| Crystal | Symmetry | Functional | Maximum atomic magnetic moment μ_max [μB] | Magnetic polarization J [T] | Modulus of the electron spin polarization P(EF) [%] | Ferromagnetic stabilization energy relative to the lowest competing magnetic order [meV per magnetic atom] |
|---|---|---|---|---|---|---|
| Ti2CoB2 | P4/mbm | r2SCAN meta-GGA | 1.30 | 0.26 | 51 | 5 |